Calculated properties

DFT (LDA) predicts that 6H-ZnS (initial symmetry P63mc, configuration 2) has an enthalpy of formation of -0.88 eV atom⁻¹. In experiments on ZnS (phase not stated), the formation enthalpy is -202.9 kJ/mol (298 K). PET-OMAD-S (machine-learned potential) predicts that SnNiAs2 (No. 160) (-1% axial strain in the [11-20] direction) has an atomic volume of 22.3 A^3/atom. DFT-PBEsol predicts that OsBa2H6 (No. 225) has a total (electronic + ionic) dielectric constant of 11.2. MACE-MPA-0 (machine-learned potential) gives Ge2TiSnO6 (No. 99) an atomic volume of 13.9 A^3/atom. AM05 gives willemite-II Si3N4 a computed energy band gap of 3.94 eV. Measurements on Si3N4 (amorphous) find a band gap of 5.0 eV (approximate value). DFT-PBE gives Sr2ZrSnO6 (P4/mmm) (remark: doubtful: it includes the strain energy of another functional's geometry) an enthalpy of formation of -2.77 eV atom⁻¹. r2SCAN+rVV10 predicts that an isolated sheet of GaIn5Te6 has an ionization potential (IP) of 5.64 eV. DFT-PBEsol predicts that VInC2 (No. 186) has an enthalpy of formation of 0.70 eV atom⁻¹. DFT (r2SCAN) gives GaBe3 (No. 187) (remark: doubtful) a ⟨vF⟩ of 12.59 10⁵ m/s. PBE+U gives Co4GdP12 (No. 204) a net magnetization of 0.47 μB per atom. PET-OMat-S (machine-learned potential) predicts that Sn2Ge3Si3 (No. 6) has a Debye temperature derived from elastic moduli of 324.2 K. SevenNet-0 (machine-learned potential) gives Hf2N2O (No. 36) an enthalpy of formation of -2.05 eV atom⁻¹.